First-principles data

[DD-PBE0 on HSE06 geometries] diamond cubic Si [Fd-3m], interstitial Os, charge -1, spin 1/2, about D2d symmetry, nucleus: Si with 4 Si at 2.35 to 2.36 Å, 4.49 Å from the atom with the most spin, mean of 8 alike (remark: the isotropic part lacks core polarization): ²⁹Si Fermi contact term = -20.2 MHz, b(²⁹Si) (A∥ = a + 2b) = -1.27 MHz